Q: What does r²SCAN give for 2H-AlP?
A: The polycrystalline shear modulus in the Voigt-Reuss-Hill approximation is 49.90 GPa, the Hill Young's modulus E_H is 126.4 GPa, the elastic tensor component C11 is 163.8 GPa, the elastic tensor component C12 is 61.62 GPa and the elastic tensor component C13 is 44.01 GPa.